Simulation summary

Formula, Space group, Case, Functional, Average outward displacement of the defect's nearest neighbors [angstrom], Maximum host-atom displacement [angstrom]
orthorhombic GaAl7N8, Fmm2, "neutral missing N atom (V_N) (site 2 of 5), 64 atoms/cell", DFT-HSE06, -0.018, 0.181